Calculated properties

indium gallium zinc oxide (P2/m), Hf–Li complex (Hf<sub>In</sub>–Li<sub>Zn</sub>), Ga and Zn ordered in rows, charge +1, spin 1/2, on the In site with 6 O at a mean 2.19 Å, about C1 symmetry, nucleus: Ga with 5 O at 1.86 to 2.11 Å, 1.97 Å from the atom with the most spin, the lower in isotropic coupling's size of 2 such / DD-PBE0 on HSE06 geometries (remark: the isotropic part lacks core polarization) / A<sub>iso</sub>(⁶⁹Ga) -64.5 MHz / b(⁶⁹Ga) (axial hf term, A∥ = a + 2b) -1.02 MHz
(0001)-oriented α-Al<sub>2</sub>O<sub>3</sub> with a hydroxylated surface (15.3 bridging OH sites/nm²), loss peak (mostly the O-H stretch of weakly hydrogen-bonded OH bonded to two Al; the lower in wavenumber of 2 such) in the infrared difference spectrum (after less before, reacting groups only, field normal to the surface, 20 cm-1 line width) of the step O-H* + O-SiMe2(NMe2)* → (O)2SiMe2* + HNMe2 (earlier: SiMe2(NMe2)2 binds at O-H and loses NMe2 as HNMe2), 1.4 nm² supercell / r2SCAN+rVV10 (remark: such values missed their lab check in r2SCAN+rVV10; the product may have lower forms) / harmonic frequency ω 3855 cm-1
chromium-doped Hf<sub>0.5</sub>Zr<sub>0.5</sub>O<sub>2</sub>, antipolar orthorhombic phase (Pbca), 18.8% of cation sites doped, 4.69% of oxygen sites vacant as compensation, stress-free, Hf<sub>13</sub>Zr<sub>13</sub>Cr<sub>6</sub>O<sub>61</sub> SQS supercell, one configuration / r2SCAN+rVV10 / effective coordination of Cr atoms 5.3 / mean Cr bond length 2.000 Å / effective coordination of Hf atoms 6.5 / mean Hf bond length 2.120 Å / effective coordination of Zr atoms 6.6 / mean Zr bond length 2.135 Å
beta-gallium sesquioxide, Hf–vacancy complex (Hf<sub>Ga</sub>–V<sub>O</sub>), Ga site of CN 6 (mean Ga–O 2.00 Å) plus O site of CN 4 (mean O–Ga 2.01 Å), net spin 1 μB at charge +2, 0 μB at charge +1, metastable at charges +2 and +1 / HISS (remark: one charge is never the lowest (negative U); the pair isn't bound at some charges; such values missed their lab check) / vertical transition energy for radiative electron capture, initial charge state +2 1.04 eV / Franck-Condon photoionization energy for electron release from charge +1 3.75 eV